Calculations on the (Ti_Ga–Sn_Ga) defect complex in beta-gallium oxide with HSE yield a binding energy (positive if they attract) (Sn_Ga(+1) + Ti_Ga(+1) → Sn_Ga–Ti_Ga(+2)) of -0.38 eV and a binding energy (positive if they attract) (Sn_Ga(+1) + Ti_Ga(0) → Sn_Ga–Ti_Ga(+1)) of 0.01 eV. Calculations on the (Y_Al–Ca_Al) defect complex in sapphire (alumina) with HSE yield a binding energy (positive if they attract) (Fermi level at the valence band's top) of -0.19 eV, a binding energy (positive if they attract) (Fermi level at mid-gap) of 0.07 eV, a binding energy (positive if they attract) (Fermi level at the conduction band's bottom) of 0.07 eV and a binding energy (positive if they attract) (between neutral defects) of 0.26 eV. With HSE, we obtain for the (Si_Hf–Mg_Hf) defect complex in polar orthorhombic hafnium oxide in Pca21 (remark: the host may rearrange around Mg_Hf–Si_Hf(0); the host may rearrange around Mg_Hf(0)) a binding energy (positive if they attract) (between neutral defects) of 1.66 eV. Calculations on the (Li_Zn–Ga_Zn) defect complex in IGZO in P2/m (ordered alloy) with HSE yield a binding energy (positive if they attract) (Ga_Zn(+1) + Li_Zn(0) → Ga_Zn–Li_Zn(+1)) of 0.09 eV and a binding energy (positive if they attract) (Ga_Zn(+1) + Li_Zn(-1) → Ga_Zn–Li_Zn(0)) of 0.45 eV.